DFT results

We ran transition-state theory on ωB97M-V//r2SCAN+rVV10 on the reaction [C7H5O2]* + MoO2Cl2 → Cl* + [C7H5O2]MoO2Cl at a full inhibitor layer of benzoic acid (bound by PhCOOH + OH* → C7H5O2* + H2O; 3.4 per nm²) on amorphous SiO2 surface with an OH density of 4.1 nm⁻² (at a gas pressure of 10 Pa, in a 1.45 nm² simulation cell) (remark: not checked against measurements; a higher saddle may lie on the way; from a constrained structure, not a true saddle; one patch of a glass that a learned potential made; the slab has a lower form; with estimated vibrations) and found that its Arrhenius activation energy of the reaction from the adsorbed state (400 °C) is 1.42 eV.

When the reaction [C8H17S]* + MoO2Cl2 → Cl* + [C8H17S]MoO2Cl* at a full inhibitor layer of 1-octanethiol (bound by OctSH → C8H17S* + ½ H2; 5.6 per nm²), less one molecule per cell, on pristine TiN(100) (surface cell area 1.78 nm²) is calculated with rev-vdW-DF2//r2SCAN+rVV10 (remark: not checked against measurements; the reference layer relaxed to a lower form; the top may be a constrained point on the way into the layer; the top of the way in, as none of the reaction's own was located), the transition-state energy (relative to the separated reactants) is 0.15 eV.

We ran transition-state theory on r2SCAN+rVV10 on MoCl5 adsorbed on a full inhibitor layer of trimethoxy(propyl)silane (bound by Si(nPr)(OMe)3 + H* → SiC5H13O2* + CH4O; 1.6 per nm²), less one molecule per cell, on amorphous Ta2O5 surface with an OH density of 4.7 nm⁻² (at a gas pressure of 10 Pa, in a 1.27 nm² simulation cell) (remark: not checked against measurements; one patch of a glass that a learned potential made; the slab has a lower form; with estimated vibrations) and found that its log10 of the equilibrium fractional coverage by the intact molecule, ignoring reactions (400 °C) is -3.2.

We ran transition-state theory on optB88-vdW//r2SCAN+rVV10 on the reaction O-H* + Hf(NMe2)4 → O-Hf(NMe2)3* + HNMe2 (Hf(NMe2)4 = tetrakis(dimethylamido)hafnium) at a full inhibitor layer of benzoic acid (bound by PhCOOH + OH* → C7H5O2* + H2O; 5.0 per nm²), less one molecule per cell, on amorphous HfO2 surface with an OH density of 6.7 nm⁻² (at a gas pressure of 10 Pa, in a 1.19 nm² simulation cell) (remark: not checked against measurements; a higher saddle may lie on the way; a surface atom is drawn up, over an unknown barrier; an unconfirmed saddle; includes a rearrangement of the surface; one patch of a glass that a learned potential made; other bonds change too; the inhibitors move aside, over an unknown barrier; with estimated vibrations) and found that its log10 of the net rate per site in s⁻¹, ignoring competing reactions (150 °C) is -26.6, its log10 of the net rate per site in s⁻¹, ignoring competing reactions (250 °C) is -22.5 and its log10 of the net rate per site in s⁻¹, ignoring competing reactions (350 °C) is -19.7.